{"compound": "HfMoN2", "space_group": "P-3m1", "method": "PET-OMat-S (machine-learned potential)", "bulk modulus [GPa]": 273}
{"compound": "Pd2Co3", "space_group": "R-3m", "system": "-0.8% (001) biaxial strain", "method": "LDA", "net magnetic moment [μB/atom]": 1.2}